DFT results

ordered Ga0.5Al1.5BN3 [P3m1, #156] by HSE06@PBE => calculated Eg 4.9 eV
In2Au2O3Te3 [C2, #5] by RPBE => calculated Eg 0.0 eV
beta-trigermanium tetranitride, ε_biax = -0.75% in the (0001) plane by r²SCAN => calculated Eg 2.8 eV
ordered Mg0.5Zn0.5O [P4/mmm, #123], ε_biax = +1% in the (001) plane by HSE06@PBE => calculated Eg 3.1 eV [measured: Mg0.5Zn0.5O (alloy): band gap = 4.5 eV (film, metastable solid solution)]
Mg3Zn3SSe5 [P3m1, #156] by GGA-PBE => calculated Eg 1.8 eV
NbMoAs4 [Cm, #8], uniaxial strain ε = +1.2% along [010] by GGA-PBE => calculated Eg 0.0 eV
Sn2BiTaO6 [Fm-3m, #225], keeping the Pb2BiTaO6 lattice by GGA-PBE (remark: doubtful) => calculated Eg 0.5 eV
ordered Na0.5Li0.5Br [P4/mmm, #123], keeping the NaLiCl2 lattice by GW (G0W0@PBE) => calculated Eg 7.6 eV
La4Mn3FeSi4 [Pmm2, #25], ε_biax = +1.5% in the (001) plane by LAK => calculated Eg 0.0 eV
HfSSe [P3m1] by vdW-DF2 => calculated Eg 1.0 eV
PtCu5Al2 [R-3m, #166], 6 GPa by GGA-PBE => calculated Eg 0.0 eV
NiCuAl [I4mm, #107], ε_biax = +1% in the (100) plane by RPBE => calculated Eg 0.0 eV
zincite (zinc monoxide), uniaxial strain ∥ [11-20]: +1.5%, transverse dimensions constant by GLLB-SC => calculated Eg 2.3 eV [measured: unstrained ZnO (P63mc): band gap = 3.2 eV (bulk)]
NbTiSiGe [Pm], on the lattice of ZrTiSiGe by r2SCAN+rVV10 => calculated Eg 0.0 eV
Sc5AlN6 [P2/m, #10], uniaxial strain ∥ [001]: -3%, transverse dimensions constant by GGA-PBEsol => calculated Eg 0.0 eV
zinc-blende InP [F-43m], +1% biaxial strain in the (001) plane by HSE06@PBE => calculated Eg 1.0 eV [measured: unstrained InP (F-43m): band gap = 1.35 eV (300 K)]
ordered Ga0.4Al0.6P [Imm2, #44] by TPSS => calculated Eg 1.7 eV
Sn6SiC5 [Cm] by r²SCAN => calculated Eg 0.0 eV
BC2N [Pmm2] by HSE06@PBE => calculated Eg 2.8 eV [measured: BC2N (phase not stated): band gap = 2.1 eV (indirect, high-resolution EELS)]
ordered Ti0.5Zr0.5S2 [P-3m1, #164] by HSE => calculated Eg 1.0 eV
Nb2WCN2 [I4mm, #107] by r²SCAN => calculated Eg 0.0 eV
InAlO3 [Cm, #8], (001) in-plane biaxial strain of -3%, no out-of-plane cell relaxation by PBE0@PBE => calculated Eg 4.3 eV
RuCo2NiSi8 [C2/m, #12] by DFT-LDA => calculated Eg 0.0 eV
BiSbSeTe2, sheet by HSE => calculated Eg 1.1 eV
ordered Na0.5Li0.5C [C2/c, #15] by HSE06@PBE => calculated Eg 4.7 eV
Ge3Si3N8 [P-6], +0.5% uniaxial strain along [0001] by GLLB-SC => calculated Eg 5.1 eV
WMo3S4Se4 [Pm], -1% biaxial strain in the (001) plane by HSE06@PBE => calculated Eg 1.2 eV
WC-type vanadium(III) nitride [P-6m2, #187] by PW91+SOC => calculated Eg 0.0 eV [measured: VN (NaCl type, Fm-3m): band gap = 0 eV (a metal, no gap)]
Mn2AlSb [P2_1, #4], (100) in-plane biaxial strain of +1.6%, no out-of-plane cell relaxation by GGA-PBE => calculated Eg 0.0 eV
Si2CO6 [C2, #5], uniaxial strain ε = -2.4% along [010] by HSE06@PBE => calculated Eg 8.5 eV
MnFeAu2 [Pmmm] by GGA-PBEsol => calculated Eg 0.0 eV
Ag2ZnSnTe4 [Fmm2] by GGA-PBEsol => calculated Eg 0.0 eV